First-principles data

According to HSE12s, a (001) film of Zr3Au2Zn4 (about 14 Å thick ({10-11} on the underlying hexagonal axes)) has a vacuum work function of 4.20 eV.
According to PET-MAD-S 1.6 (machine-learned potential), La2Rh3Hg in R-3m has an enthalpy of formation of -0.64 eV/atom.
At the BEEF-vdW level, Cu4 Ni3 in C2/m shows a near-Fermi-level density of states (DOS, window half-width ≈ 0.2 eV) of 0.768 states/eV per atom.
According to EAM (force field), PtAu4Ag4 in I4/mmm has a V/N of 16.5 Å^3/atom.
According to r2SCAN, a (110)-oriented film of Hf1 Mn1 Rh1 Ti1 (thickness ~9 Å, Cu replacing the outermost Mn atoms) (remark: doubtful: a missing or small moment may come from starting with too little spin, or none) has a near-Fermi-level density of states (DOS, window half-width ≈ 0.2 eV) of 0.655 states/eV per atom.
At the PBEsol level, Mo2 Ta5 in C2/m shows a lowest zone-center optical phonon frequency (negative if imaginary) of 93.75 1/cm.
At the r2SCAN level, Mo1 Ni9 Ti2 in P4/mmm shows a lattice constant a of 3.577 angstrom and a cell length c of 10.79 angstrom.
According to OFR2, Cu2 In5 Sr1 in C2/m (remark: doubtful: it includes the strain energy of another functional's geometry) has an enthalpy of formation of -0.24 eV/atom.